Al (Fm-3m), Ga migration by the vacancy mechanism, on Al's site, paired with a vacancy of Al | PBEsol on r²SCAN geometries (remark: the same calculation in r2SCAN missed its lab check on differences between solutes) | intrinsic diffusion activation energy (equilibrium vacancies): 1.26 eV | Q at fixed vacancy concentration: 0.57 eV
Si(100)-(2×1), with one F on each dimer atom, etch step (*Si)2(*SiF)Si• + SF4(g) → (*Si)2(*SiF)SiF + SF3(g) (the dangling bond taking F from SF4), 1.18 nm² cell | r²SCAN+rVV10 (remark: this method missed its lab check on barriers; a structure isn't fully relaxed; semilocal DFT tends to lower or remove radicals' barriers) | effective activation energy E$_a$,eff (largest rise from any state to any subsequent state, desorption included): 0.44 eV
w-AlN, complex formed by interstitial N and interstitial N (N$_{i}$–N$_{i}$), charge -1, spin 1/2, about C1 symmetry, nucleus: Al with 5 N at 1.90 to 2.00 Å, 1.91 Å from the atom with the most spin | hybrid DFT (HSE06) (remark: the isotropic part lacks core polarization) | aluminum-27 A-tensor principal value closest to zero: 5.27 MHz | ²⁷Al principal hyperfine constant A$_{ii}$ (middle in magnitude): 6.28 MHz | largest-magnitude principal value of the ²⁷Al hyperfine tensor: 17.5 MHz
cubic ordered Ga$_{0.75}$Al$_{0.25}$P (P$\bar{4}$3m), Ru interstitial (Ru$_{i}$), ordered phase of the alloy | DFT (r2SCAN) | Q$_{Bader}$(Ru), q = +2: 0.08 e | Q$_{Bader}$(Ru), q = +1: -0.03 e | Q$_{Bader}$(Ru), q = 0: -0.14 e | Q$_{Bader}$(Ru), q = -1: -0.45 e | Q$_{Bader}$(Ru), q = -2: -0.63 e
V_O–2F complex near the interface of a-Hf$_{0.5}$Zr$_{0.5}$O$_2$ on a-SiO$_2$, in the amorphous Hf$_{0.5}$Zr$_{0.5}$O$_2$, 1.2 Å away from interface 1 | hybrid DFT (HSE06) (remark: one site in one model; shallow levels aren't counted; includes a wider rearrangement of the stack) | stable charge state q for any E$_F$ in the a-Hf$_{0.5}$Zr$_{0.5}$O$_2$ gap: 0.00 e
diffusion of the pair of substitutional C and a vacancy on N sites along the (11-21) twin boundary in WC-type TaN | DFT (PBEsol) (remark: not checked against measurements) | [1$\bar{1}$00] migration barrier: 3.76 eV | [11$\bar{2}$$\bar{6}$] migration barrier: 4.32 eV | migration barrier along the easiest direction, referenced to bulk: -0.32 eV | migration barrier in the easiest direction minus the bulk's, plus the segregation energy: -1.78 eV
α-quartz SiO$_2$ (P3$_2$21), complex formed by a Zr-for-Si substitution and interstitial O (Zr$_{Si}$–O$_{i}$), charge +1, spin 1/2, about C1 symmetry, nucleus: Si with 4 O at 1.60 to 1.63 Å, 4.16 Å from the atom with the most spin | r²SCAN on HSE06 geometries (remark: the isotropic part lacks core polarization) | ²⁹Si isotropic hyperfine coupling constant: -0.21 MHz | silicon-29 dipolar hyperfine coupling constant (A∥ − A$_{iso}$)/2: -0.23 MHz
loss of H⁺ from the neutral complex [Pb(C$_4$H$_4$O$_6$)(H$_2$O)] to give [Pb(C$_4$H$_3$O$_6$)(H$_2$O)]⁻ in water, ligand, in any protonation state: L-tartrate | r²SCAN-D4/SMD//B3LYP-D4 with no outer waters and a literature proton hydration energy (remark: the same calculation in ωB97M-V/SMD missed its lab check; the method's mean absolute error on like measurements is 4.0 log units) | acid dissociation constant (pKa) at 25 °C: 7.7
a-In–Ga–Zn–O with cation ratio In:Ga:Zn = 2:3:1, O atom (bonded to 1 In and 2 Ga; 2.36 Å from the defect) at an O vacancy with one H 2.6 Å away (charge -1; as H on metal; the missing O was bonded to 3 In; the metals nearest to the vacant site are In at 1.5 Å, In at 2.0 Å, In at 2.3 Å, Ga at 3.1 Å and Zn at 3.2 Å) | DFT (r2SCAN) (remark: such values missed their lab check; a learned potential made the glass; metals trap two of the electrons, and in HSE06 such forms are almost never as stable as charge +1) | electric quadrupole coupling constant C_Q of the O-17 nucleus: 5.02 MHz | η$_Q$: 0.72
wurtzite GaN (P6$_3$mc), complex formed by a F-for-N substitution and an In-for-Ga substitution (F$_{N}$–In$_{Ga}$), charge 0, atom: F with 3 Ga at 1.93 to 2.27 Å and 1 N at 2.50 Å, part of the defect | DFT (r2SCAN) | ground-state partial charge on fluorine from Bader analysis: -0.85 e
gas-phase ligand exchange PtH2(CH3)Cp + BH3 → PtH3Cp + BH2CH3 | PW6B95-D3(BJ)//ωB97X-D3(BJ) (remark: not checked against measurements) | ΔH$_{rxn}$ at 298 K: -82.5 kJ mol⁻¹
monoclinic ZrO$_2$, complex formed by a Cl-for-O substitution and a F-for-O substitution (Cl$_{O}$–F$_{O}$), charge -1, spin 1/2, on the O site with 3 Zr at a mean 2.09 Å and the O site with 3 Zr at a mean 2.09 Å, about C1 symmetry, nucleus: F with 3 Zr at 2.16 to 2.35 Å, part of the defect, 4.63 Å from the atom with the most spin | hybrid DFT (HSE06) (remark: this charge is never the stable one) | integrated spin magnetization in the atom's Voronoi volume: 0.001 electrons
hydrogen interstitial (H_i) in amorphous In-Si oxide with In:Si = 14:1, independent structural model 2 with 152 atoms | HSE06 (relaxed in HSE06) + transition-state theory with r²SCAN prefactors (remark: a learned potential made the glass; the activation energy is too high, to judge by measurements on In-Ga-Zn oxides) | log10 D (cm²/s) at 100 °C, q = +1: -16.8 | log10 D (cm²/s) at 200 °C, q = +1: -13.7 | log10 D (cm²/s) at 300 °C, q = +1: -11.7 | log10 D (cm²/s) at 400 °C, q = +1: -10.2
amorphous ternary oxide containing gallium and zinc in a mole ratio of 1 to 1, H atom (of a hydroxyl; nearest O at 0.986 and 1.77 Å; its O has Ga at 1.86 Å (which has 4 O), Zn at 2.02 Å (4 O)) at interstitial H (charge +1; as a hydroxyl; nearest metals Ga at 2.3 Å, Ga at 2.3 Å, Zn at 2.4 Å, Ga at 2.7 Å and Zn at 3.0 Å) | HSE06 on r²SCAN geometries (remark: such values missed their lab check, which had only other elements; a learned potential made the glass; includes a lasting rearrangement of the glass) | nuclear quadrupole coupling constant C_Q of ²H: 0.224 MHz | η$_Q$: 0.11
orthorhombic GeAsSe (Pnna), Bi-for-Se substitution (Bi$_{Se}$) | hybrid DFT (HSE06) (remark: spin-orbit coupling matters here, and is left out; not checked against measurements) | donor level (1+/0) above E$_v$: 0.81 eV | donor level (1+/0) below E$_c$: 1.48 eV | acceptor level (0/1-) above E$_v$: 1.53 eV | acceptor level (0/1-) below E$_c$: 0.76 eV
hexagonal Ti (P6$_3$/mmc), S at a vacancy trap site, vacancy creation plus S insertion from a S$_2$ gas reservoir, S–Ti coordination number 10 | r²SCAN+rVV10 on rescaled r²SCAN geometries (remark: not checked against measurements) | heat of solution without zero-point correction: -2.01 eV | solution energy including r2SCAN zero-point energy: -1.99 eV